Simulation summary

Compound; Symmetry; Case; Functional; Remark; Result
a-InGaZnO4 (low density, 5.24 g/cc); -; "O atom (neighbours Ga at 1.80 Å (which has 2 O), Ga at 1.86 Å (4 O), Zn at 2.04 Å (4 O); 3.03 Å from the defect) at an O vacancy holding one H (charge 0; as H on metal; the missing O was bonded to 2 Ga and 1 Zn; nearest metals Ga at 2.1 Å, Ga at 2.5 Å, Zn at 2.7 Å, Ga at 3.4 Å and In at 3.4 Å)"; r2SCAN; "not checked against measurements; a learned potential made the glass; this form is never the stable one in HSE06"; "isotropic ¹⁷O hyperfine coupling -54.2 MHz; principal ¹⁷O hyperfine value (smallest in size) -37.4 MHz; principal ¹⁷O hyperfine value (middle in size) -37.9 MHz; principal ¹⁷O hyperfine value (largest in size) -87.4 MHz"
wurtzite GaN; P63mc; Be on Ga's site next to Mn on Ga's site, charge +1, Cs symmetry, local vibrational mode: the 3rd highest of 3 found about its light atoms, in a phonon gap; PBEsol at r2SCAN's lattice; its lab check passed, but had no case like this; harmonic wavenumber 417 cm-1
cubic CoSi2; Fm-3m; Sn randomly substituted for Si, 2.9 per 100 lattice sites, or 4% of the Si sites, atoms at rest, averaged over directions; r2SCAN + Kubo-Greenwood on PBEsol geometries; the extrapolation to zero broadening is over 20% unsure; "residual resistivity 4.1 μΩ cm; residual resistivity per defect concentration 1.4 μΩ cm per % of sites"
wurtzite AlN; P63mc; boron–scandium complex (B_Al–Sc_Al), charge +1, spin 1/2, about Cs symmetry, nucleus: Al with 4 N at 1.87 to 1.93 Å, 1.93 Å from the atom with the most spin; r2SCAN on HSE06 geometries; -; "quadrupole coupling eQVzz/h of ²⁷Al 5.86 MHz; net spin on the atom (in its Voronoi cell) -0.001 electrons"
hexagonal GeO2; -; yttrium on the germanium site (Y_Ge), charge 0, spin 1/2, about C1 symmetry; r2SCAN on HSE06 geometries; a lower, rearranged state exists; "net spin on all the Ge atoms -0.01 electrons; net spin on all the O atoms 1.02 electrons; net spin on all the Y atoms -0.01 electrons"
hydroxylated α-phase Al2O3(0001) at 15.3 bridging OH per nm²; -; "reaction O-H* + Ge2H6 → O-GeH3* + GeH4 (first ligand exchange; GeH3 = germyl), 1.37 nm² cell"; transition-state theory on HSE06-D3(BJ)//r2SCAN+rVV10; r2SCAN+rVV10 missed its lab check on barriers; "log10 of the rate constant of crossing the barrier in s⁻¹ (from the adsorbed state, 300 °C) -3.0; log10 of the rate constant of crossing the barrier in s⁻¹ (from the adsorbed state, 400 °C) -0.7"
fluorinated monoclinic ZrO2(-111), with 18.0 F per nm²; -; ligand transfer F* + SiCl(CH3)3 → Cl* + SiF(CH3)3, which hands Cl to a top Zr atom (originally bonded to 5 F and 3 O), 1.33 nm² cell; ωB97M-V//r2SCAN+rVV10; "r2SCAN+rVV10 missed its lab check on barriers; a lower path may exist; other bonds change too; the product has a lower form; the starting site has a lower form; the surface is metastable, as it has a lower form"; overall barrier (largest rise from any state to a later one, desorption included) 1.46 eV
clean p(2×2)-reconstructed Si(100) surface with asymmetric dimers; -; "band of the rock of CH3 bonded to N (the highest in wavenumber of 3 such; 3 modes per cell) at the reacting site after the step HfCp(NMe2)3 → Hf(C5H5)(NMe2)2* + NMe2*, 1.2 nm² cell"; r2SCAN+rVV10; the product may have lower forms; "harmonic wavenumber (intensity-weighted mean) 1245 cm-1; harmonic wavenumber with D in place of H 1117 cm-1"
near-interfacial oxygen vacancy in the HfO2/GaAs(110) system; -; 4.2 Å into the amorphous HfO2 from interface 1, the upper (110) face of GaAs against HfO2, at a site bonded to 4 Hf; HSE06; "one site in one model; one charge is only metastable; the glass itself may hold the carrier; includes a wider rearrangement of the stack; this method missed its lab check"; "transition level above valence band of amorphous HfO2 (-1/-2) 5.25 eV; transition level below conduction band of amorphous HfO2 (-1/-2) 0.31 eV"
transition state of the gas-phase abstraction Rh(EtCp)(chd) + H → Rh(cyclo[CH2CHCHCHCHCH])(EtCp) + H2; -; "doublet path; chd: 1,3-cyclohexadiene"; ωB97X-D3(BJ); -; "C-H distance (breaking bond) 1.25 Å; C-H Mayer bond order (breaking bond) 0.60; H-H distance (forming bond) 1.05 Å; H-H Mayer bond order (forming bond) 0.36"
gas-phase dissociative ionization e⁻ + WCl5(NHtBu) → WCl5⁺ + NHtBu + 2 e⁻; -; -; ωB97M-V//ωB97X-D3(BJ); not checked against measurements; thermochemical threshold energy at 0 K 10.82 eV
a-In–Ga–Zn–O with cation ratio In:Ga:Zn = 1:1:2; -; "O atom (bonded to 1 In, 1 Ga and 1 Zn; 3.62 Å from the defect) at an O vacancy holding one H (charge -1; as H on metal; the missing O was bonded to 1 In, 1 Ga and 2 Zn; nearest metals In at 1.7 Å, Zn at 2.1 Å, Zn at 2.2 Å, Ga at 2.6 Å and Ga at 3.5 Å)"; LAK on r2SCAN geometries; "such values missed their lab check; a learned potential made the glass; metals trap two of the electrons, and in HSE06 such forms are almost never as stable as charge +1"; quadrupole coupling C_Q of ¹⁷O 3.44 MHz
orthorhombic TiSi; Pnma; vacancy-assisted molybdenum migration, on Ti's site, paired with a vacancy of Ti, axes b < c < a; r2SCAN; not checked against measurements; solute-vacancy binding energy (positive if they attract) 0.27 eV
clean In2O3(111) (bixbyite, space group Ia-3); -; Cl atom (bonded to 2 In of the surface) of reacted SiH2Cl2 (split into ClH2Si (on O) and Cl (on In)), coverage 0.56 per nm²; r2SCAN on r2SCAN+rVV10 geometries; other products may be lower; "Bader charge of Cl (ground state) -0.67 e; Bader charge of Cl (with the core hole, counting its charge) 0.03 e; adsorbate's gain of Bader electrons with the core hole (which overstates the charge transfer) 0.28"
Si3Ge (P-4m2) with Pb on 2.08% of the Si sites (7.5×10²⁰ cm⁻³); -; ordered alloy, periodic array of neutral dopants, site beside 2 Si and 2 Ge, at the undoped r2SCAN lattice, site symmetry mm2, no spin-orbit coupling; r2SCAN; "not checked against measurements; another form is close in energy, and other methods may prefer it"; number of free carriers per dopant in the host's bands 0.00
reaction Ir(hfac)(CO)2* → Ir(CO)2* + hfac* on Ir(211) precovered with 7.7 NH per nm²; -; 1.82 nm² cell, hfac: hexafluoroacetylacetonate; RPBE//rev-vdW-DF2; "the barrier may be far too high, as the path may not begin at the reactant's lowest pose; DFT didn't follow the whole path; it binds differently on the clean surface"; energy of the transition state less that on the clean surface, both relative to the gas 2.47 eV
bare wurtzite ZnO(10-10) surface; -; Cl atom (bonded to 2 Zn of the surface) of reacted SiMe3Cl (split into C3H9Si (on O) and Cl (on Zn)), coverage 0.75 per nm²; PBEsol ΔSCF on r2SCAN+rVV10 geometries; "its lab check passed, but had no case like this; other products may be lower"; core-level Cl 2p3/2 binding energy (from the vacuum level of the adsorbate-free surface, calibrated to one measured line) 203.76 eV
monoclinic HfO2; -; osmium on the hafnium site (Os_Hf), charge +1, spin 3/2, about C1 symmetry, nucleus: O with 1 Os at 1.89 Å and 2 Hf at 2.11 to 2.20 Å, 1.89 Å from the atom with the most spin; HSE06; -; net p spin on the atom (in its PAW sphere) 0.129 electrons
TS for the homogeneous vapor-phase exchange of ligands that converts Ir(CH3)3F3 and Al(CH3)3 into Ir(CH3)4F2 and Al(CH3)2F; -; doublet path; ωB97X-D3(BJ); -; "Al-F distance (forming bond) 1.90 Å; Al-F Mayer bond order (forming bond) 0.44"
the reaction MoCp2Cl2* + H* → MoCp2Cl* + HCl* on Mo(110); -; -; harmonic transition-state theory on optB88-vdW//rev-vdW-DF2; "the same calculation in rev-vdW-DF2 missed its lab check on barriers; the barrier may be far too high, as the path may not begin at the reactant's lowest pose; the path's real top is probably higher; probably too high; only an estimate, as no saddle converged"; "log10 of the forward rate constant in s⁻¹ (200 °C, per site at unit coverages) -19.4; log10 of the forward rate constant in s⁻¹ (300 °C, per site at unit coverages) -13.3; log10 of the forward rate constant in s⁻¹ (400 °C, per site at unit coverages) -9.1"
wurtzite BeO; P63mc; F on O's site next to Li on Be's site, in its lowest form at each charge; r2SCAN; "the pair may not be bound; not checked against measurements"; "relaxation volume (charge -2, Fermi level at the valence band top) 14.7 Å³; relaxation volume (charge -2, Fermi level at the conduction band bottom) -1.1 Å³; slope of the formation energy with tensile biaxial strain in the (001) plane (charge -2, Fermi level at the valence band top) -377 meV/%; slope of the formation energy with tensile strain under uniaxial stress along [100] (charge -2, Fermi level at the valence band top, minimum over orientations) -165 meV/%; slope of the formation energy with tensile strain under uniaxial stress along [100] (charge -2, Fermi level at the valence band top, maximum over orientations) -99 meV/%"
SiC; F-43m; Nb on Si's site at the C core of the Lomer edge dislocation, Burgers vector 1/2⟨110⟩, line along ⟨110⟩, glide plane (001), core structure: 5/7 ring, one defect per 12.3 Å of line; dielectric-dependent r2SCAN hybrid on r2SCAN geometries; "the same calculation in r2SCAN missed its lab check in Si; the crystal between the cell's cores is strongly sheared"; binding energy to the dislocation (positive if they attract, charge +1) 1.37 eV
tetragonal Nb4N3; I4/mmm; vacancy-assisted yttrium migration, on Nb's site, paired with a vacancy of Nb, rich limits set by the pure elements or spontaneous vacancies, ignoring other compounds; RPBE on r2SCAN geometries; "the same calculation in r2SCAN missed its lab check; diffusion in real samples may be far faster"; "activation energy of diffusion with equilibrium vacancies (Nb-rich) 4.89 eV; activation energy of diffusion with equilibrium vacancies (N-rich) 3.52 eV"
zircon (ZrSiO4); -; zirconium monovacancy (V_Zr), net spin 1 μB at charge -3 and 0 μB at charge -4; r2SCAN; one charge is never the lowest (negative U); "mass-weighted displacement ΔQ between the charge states (-3/-4) 1.67 amu^½ Å; largest displacement of an atom between the charge states (-3/-4) 0.10 Å"